* amorphous phase of InGaZnO4 (270 K/ps quench), Ga atom (bonded to 4 O; 2.97 Å from the defect) at interstitial H (charge -1; as H on metal; nearest metals Ga at 1.6 Å, Ga at 2.3 Å, In at 2.5 Å, Ga at 3.0 Å and Ga at 3.2 Å): DFT (r2SCAN) (remark: such values missed their lab check; a learned potential made the glass; usually not the lowest form at this charge) gallium-71 quadrupolar coupling C_Q 12.1 MHz, EFG asymmetry parameter η 0.44